[Pd(OH)$_{4}$(H$_{2}$O)$_{2}$](aq), octahedral, singlet by B3LYP-D4/C-PCM with 12 explicit outer waters → mean bond length from Pd to hydroxide 1.979 Å, mean bond length from Pd to water 2.084 Å, mean number of hydrogen bonds donated to the outer waters 7, mean number of hydrogen bonds accepted from the outer waters 6.7